First-principles data

* H-Ge(100) surface (2×1, 1 H on each dimer atom), etch step (*Ge)2Ge(OH)2 + H2O(g) → (*Ge)Ge(OH)3 + *GeH (H2O breaking the Ge-Ge back bond; once the site has reacted with 1 H2O), simulation box with 1.28 nm² in-plane area: HSE06-D3(BJ)//r²SCAN+rVV10 (remark: not checked against measurements) adsorption energy of the pre-reaction complex (negative if exothermic) -0.48 eV, reaction energy from separated reactants to product 0.31 eV
* short-circuited Pt(111)/Pca2_1-ZrO2(001)/Pt(111) heterostructure, 8 cation monolayers, single-domain state, abrupt contacts to face-centred cubic Pt strained onto the film, P defined relative to centrosymmetric cubic fluorite: RPBE on r²SCAN+rVV10 geometries (remark: not checked against measurements; the electrode is strained by up to 5.3%; an electrode reconstructed) out-of-plane electric field in the film (negative when opposite to the polarization) 2.3 MV/cm
* WSi2 (I4/mmm), dissolved Nb, rich limits set by the pure elements or spontaneous vacancies, ignoring other compounds: RPBE on r²SCAN geometries (remark: the same calculation in r2SCAN missed its lab check; may not be converged with the cell's size; this route is in doubt) equilibrium activation energy for diffusion by the W vacancy mechanism, relative to its most stable site (W-rich limit) 9.33 eV, equilibrium activation energy for diffusion by the W vacancy mechanism, relative to its most stable site (Si-rich limit) 8.42 eV
* hydroxylated rutile SnO2(110), 4.7 OH_t and 4.7 OH_b per nm², Ga atom (in C4H10Ga; bonded to 2 C, and to 2 O of the surface) of the adsorbed product of the step O-H* + GaEt3 → O-GaEt2* + C2H6, θ = 0.78 nm⁻²: r²SCAN+rVV10 (remark: the product may have lower forms) bonded Ga–C distance 1.97 angstrom, minimum Ga–O bond distance to the substrate 1.95 angstrom, max. Ga-O bond length (adsorbate-substrate) 2.02 angstrom, perpendicular height above the outermost heavy atom of the adsorbate-free substrate 1.0 angstrom
* regular Si atom (as a self-trapping site) near the interface of nitrided SiO2 on Si(001), interface 1, depth 1.3 Å into a-SiO2, CN(N) = 2, CN(O) = 2: r²SCAN (remark: one site in one model; shallow levels aren't counted) defect charge stable across the Si bandgap 0.00 e
* α-cristobalite SiO2(101) surface with 4.9 single silanol groups per nm², band of the Si-O stretch of OH bonded to Si (mixed with the bend of OH bonded to Si; motion of the slab's own bonds; the lower in wavenumber of 2 such; 3 modes per cell) at the reacting site before the step Sn-O-H* + HfCl4 → Sn-O-HfCl3* + HCl (earlier: SnCl4 binds at O-H and loses Cl as HCl, then H2O replaces the grafted group's Cl with OH, releasing HCl (three times)), computational cell 1.6 nm² in area: r²SCAN+rVV10 (remark: such values missed their lab check in r2SCAN+rVV10) ω_harm (lowest mode of the band) 891 cm⁻¹, maximum harmonic wavenumber among the band's modes 918 cm⁻¹, harmonic vibrational frequency for an electric field normal to the surface 917 cm⁻¹, harmonic vibrational frequency (E ∥ surface) 905 cm⁻¹
* monoclinic Ga2O3 (β phase, C2/m) with a substitutional Y density of 6.3×10²⁰/cm³ (1.67% of the Ga lattice sites), periodically repeated neutral dopants, site with 6 O neighbors, r2SCAN lattice constants of the pristine host, no SOC: TASK on r²SCAN geometries (remark: not checked against measurements) ratio of doped to pristine conduction band velocity where E_F would lie with one electron per dopant, corrected for the array's zone folding 1, unfolded conduction-band spectral weight at the Fermi level expected for one electron per dopant 97 %, Y-derived fraction of the conduction band (CB) at the nominal Fermi level for one electron per impurity 0.3 %, projected weight of the undoped conduction band on the atom to be replaced, at the level one electron per dopant would reach 0.9 %
* corundum (alumina), point defect N(O), spin state with total moment 1 μB for defect charge 0 and 0 μB for defect charge -1: HSE mass-weighted atomic displacement between the relaxed 0 and -1 charge states 1.45 amu^½ Å, largest single-atom relaxation between charge states 0 and -1 0.12 angstrom
* amorphous In-Zn-O with In:Zn = 2:1, O atom (bonded to 3 In and 1 Zn; 3.38 Å from the defect) at interstitial H (charge -1; as a hydroxyl; nearest metals Zn at 2.5 Å, Zn at 2.6 Å, Zn at 2.6 Å, In at 2.7 Å and In at 2.8 Å): r²SCAN (remark: such values missed their lab check; a learned potential made the glass; it may ionize in a larger cell; metals trap two of the electrons, and in HSE06 such forms are almost never as stable as charge +1; the sign means little, as η is near 1) C_Q (e²qQ/h) of ¹⁷O 1.83 MHz, η_Q 0.91
* amorphous Ga-Zn oxide (Ga:Zn = 5:1), Ga atom (bonded to 4 O at 1.80 to 1.87 Å) (the lower in coupling of 2 such), defect-free, quenched sample 3: r²SCAN with semicore states (remark: such values missed their lab check; a learned potential made the glass) ⁷¹Ga QCC (C_Q) -13.5 MHz
* IrO2 (P42/mnm), added Sb atom, having taken the site of one Ir, which it pushed off: r²SCAN QTAIM atomic charge q(Sb) 3.05 e, magnetic moment on the Sb atom 0 μB, defect relaxation volume 15.1 Å3, shortest Sb-O interatomic distance 1.97 angstrom
* reaction Zr(CH3CH(CH2)CH3)Cp2Cl* + H* → ZrCp2Cl* + CH3CH(CH3)CH3* on Al-terminated D023-ZrAl3(110): r²SCAN+rVV10//rev-vdW-DF2 (remark: this method puts whole depositions too far uphill) reaction energy for separately adsorbed reactants and products -0.87 eV
* In-Ga-Zn oxide (amorphous, 4:1:1 metal atomic ratio), O atom (bonded to 3 In; 2.73 Å from the defect) at an O vacancy (charge 0; the missing O was bonded to 4 In; nearest metals In at 1.8 Å, In at 2.0 Å, In at 2.4 Å, In at 2.7 Å and In at 3.6 Å): r²SCAN (remark: not checked against measurements; a learned potential made the glass; it may ionize in a larger cell; with the core hole its sign may differ) initial-state ΔBE(O 1s) vs. the O mean in the defect-free film -0.25 eV, defect-induced initial-state shift in the O 1s binding energy of the same atom -0.04 eV
* O vacancy with 2 N in place of 2 O beside it near the interface of Al2O3 on Si(001), 0.2 Å into amorphous Al2O3 from interface 1, the upper Si(001) face against Al2O3: HSE (remark: one site in one model; its rebonding leaves an atom further out short of a bond; its depth differs with its charge) net spin polarization N↑ − N↓ in charge state 0 0.00 μB
* amorphous In-Ga-Zn oxide (In:Ga:Zn = 1:4:1), O atom (bonded to 2 Ga and 1 Zn at 1.86 to 2.03 Å), defect-free, quenched sample 6: LAK on r²SCAN geometries (remark: such values missed their lab check; a learned potential made the glass; the sign means little, as η is near 1) C_Q (e²qQ/h) of ¹⁷O -5.04 MHz
* product complex for the gas-phase ligand-exchange reaction WH2F4 + SiH4 → WH3F3 + SiH3F, S = 0: r²SCAN-D4//ωB97X-D3(BJ) (remark: not checked against measurements) enthalpy relative to the separated reactants at 298 K -60.6 kJ/mol
* the gas-phase protolysis Pt(MeCp)(CH3)3 + PH3 → Pt(MeCp)(CH3)2(PH2) + CH4: transition-state theory with Eckart tunneling on ωB97M-V//ωB97X-D3(BJ) (remark: this method missed its lab check on rates) log10 k at 100 °C (high-pressure limit, k in cm³ molecule⁻¹ s⁻¹) -38.0, log10 k at 200 °C (high-pressure limit, k in cm³ molecule⁻¹ s⁻¹) -32.9, log10 k at 300 °C (high-pressure limit, k in cm³ molecule⁻¹ s⁻¹) -29.5, log10 k at 400 °C (high-pressure limit, k in cm³ molecule⁻¹ s⁻¹) -27.1
* cubic indium oxide, Ga(In)–Mo(In) complex, charge +3, on the In site with 6 O at 2.13 to 2.23 Å, atom: Mo with 6 O at 1.81 to 2.17 Å, part of the defect: HSE06 ΔSCF on r²SCAN geometries (remark: such values missed their lab check, which had only other elements) Mo 3d BE shift referenced to the molybdenum-on-indium defect with charge +3 -0.11 eV
* bare Ag(111), ordered monolayer of the phosphonic acid C11H23O3P (R-PO(OH)2 → RPO3H* + ½ H2, R = undec-10-enyl): optB88-vdW on rev-vdW-DF2 geometries (remark: this kind of calculation missed its lab check) most favourable monolayer density in terms of energy per molecule (of 3.47, 3.97 and 4.63) 3.97 molecules/nm²
* CoCl2* + Si* → CoCl* + SiCl* at the Si-terminated (111) facet of CoSi2 with 16.1 Si per nm² already preadsorbed, slab area 1.12 × 10⁻¹⁴ cm² per cell: r²SCAN+rVV10//rev-vdW-DF2 (remark: the same calculation in rev-vdW-DF2 missed its lab check on clean surfaces' barriers; the barrier may be too low, as DFT didn't follow the whole path; DFT didn't follow the whole path) reverse activation barrier from the separately adsorbed products 0.50 eV
* amorphous Ga-Zn-O with Ga:Zn = 1:1, Zn atom (neighbours O at 1.92, 2.03 and 2.07 Å; H at 1.60 Å; nearest metal Zn at 2.56 Å; 1.6 Å from the defect) at interstitial H (charge -1; as H on metal; nearest metals Zn at 1.6 Å, Zn at 1.8 Å, Ga at 2.9 Å, Zn at 3.2 Å and Zn at 3.3 Å): LAK on r²SCAN geometries (remark: such values missed their lab check; a learned potential made the glass; usually not the lowest form at this charge) ⁶⁷Zn quadrupole coupling constant (C_Q) -23.9 MHz, η_Q 0.39
* cubic yttrium oxide (Ia-3), N(O)–Si(Y) complex, charge state +1, C1 symmetry: RPBE at r²SCAN's lattice mean Si–O distance (defect Si to 3 O neighbours) 1.706 angstrom, N-Si bond distance at the defect site 1.783 angstrom
* B(ads) on Rh(111) predosed with B to 23.5 atoms per nm², slab area 1.57 × 10⁻¹⁴ cm² per cell: optB88-vdW//rev-vdW-DF2 (remark: the same calculation in rev-vdW-DF2 missed its lab check on clean surfaces; the surface itself rearranges; the layer has a lower arrangement that the search missed; the search may have missed a lower arrangement of the layer) formation energy (reference species: BH3(g), H2(g)) -1.37 eV
* silicon vacancy with 4 added hydrogen atoms near the interface of Si3N4 on silicon(001), in the silicon, 3.8 Å away from interface 1: r²SCAN (remark: one site in one model; the defect moves or rebonds away from this site; includes a wider rearrangement of the stack; its rebonding leaves an atom further out short of a bond; not checked against measurements) binding energy w.r.t. 4 gas-phase H atoms (positive when bound), mid-gap Fermi level of Si 12.13 eV
* amorphous In-Zn oxide (In:Zn = 1:2), O atom (neighbours Zn at 1.96 Å (which has 4 O), Zn at 2.05 Å (4 O), In at 2.22 Å (6 O), In at 2.24 Å (5 O)), defect-free, quenched sample 1, 1 eV broadening, energy scale calibrated to ZnO's measured peak: r²SCAN with half a core hole (remark: not checked against measurements; a learned potential made the glass) σ_peak (O K-edge absorption, 1st of 2 peaks) 0.80 Mb, oxygen K-edge photoabsorption cross section at peak 2 of 2 1.00 Mb
* tetragonal tungsten monoboride, single-crystalline, (001) top surface, in-plane current with I ⟂ [100], specularity parameter p = 0 at all surfaces: r²SCAN + a Boltzmann size-effect model (remark: not checked against measurements; its bulk resistivity comes from a calculation that missed its lab check) ρ_film (5 nm, 295 K) 20.1 uOhm cm, ρ_film (10 nm, 295 K) 16.8 uOhm cm, ρ_film (20 nm, 295 K) 14.9 uOhm cm
* reaction Al(C2H5)2(EtCp)* → Al(C2H5)(EtCp)* + C2H5* on Al-terminated NiAl(100): rev-vdW-DF2 (remark: this method missed its lab check) transition-state energy relative to the gas-phase reactant -2.36 eV
* amorphous HfO2 film with TiN(001) top and bottom electrodes, Ti atom (bonded to 1 H at 1.77 Å and 6 N at 2.11 to 2.17 Å; bonded to the added H; 2.1 Å into the electrode from the electrode's outer plane) at interstitial H (3.2 Å into the electrode from the electrode's outer plane) in a stack: LAK ΔSCF on r²SCAN geometries (remark: atoms' shifts narrowly missed their lab check; one small model of the interface; the stack has a lower, rebuilt form) Ti 2p3/2 BE (vs. E_F, calibrated to one measured line) 454.87 eV, Ti 2p XPS chemical shift from the mean line of the electrode interior in the defect-free stack -0.18 eV
* chromium at the coincidence interface joining Cu(111) to bcc Ta(110), 1 solute per 0.78 nm², 14:10 surface unit cell match, twist angle 10.2°, Ta strain 3.1% and -2.7%: RPBE (remark: the same calculation in r2SCAN missed its lab check; an idealized interface, with no sites tried inside the Ta; the conductor would break within itself first) free-surface minus interface segregation energy per solute atom (Rice-Wang, negative = embrittling), with the solute on the Ta fracture surface 0.31 eV
* In-Ga-Zn oxide (amorphous, 5:1:6 metal atomic ratio), Zn atom (bonded to 4 O; to 5 O without the defect; 3.58 Å from the defect) at interstitial H (charge -1; as a hydroxyl; nearest metals Zn at 2.3 Å, In at 2.5 Å, Ga at 2.8 Å, In at 3.0 Å and Zn at 3.2 Å): HSE06 on r²SCAN geometries (remark: such values missed their lab check; a learned potential made the glass; it may ionize in a larger cell; metals trap two of the electrons, and in HSE06 such forms are almost never as stable as charge +1; includes a lasting rearrangement of the glass; the sign means little, as η is near 1) ⁶⁷Zn quadrupole coupling constant (C_Q) 20.2 MHz
* interfacial Re at coincident Ru(0001)/low-quartz SiO2(0001) (O-terminated), 0.82 nm² of interface per solute atom, surface cell ratio 13:4, relative rotation 13.9°, residual SiO2 strain -0.9% / -0.9%: r²SCAN (remark: not checked against measurements; an idealized interface, with no sites tried inside the SiO2) solute segregation energy to the lowest-energy site from a substitutional site in bulk Ru (negative if bound) -0.30 eV
* m-zirconia, Hf(Zr)–Nb(Zr) complex, charge -1, spin 1, about C1 symmetry, nucleus: Hf with 7 O at 2.06 to 2.25 Å, part of the defect, 4.06 Å from the atom with the most spin: HSE Voronoi spin population of the atom 0.004 electrons, integrated d spin density inside the atomic PAW sphere 0.004 electrons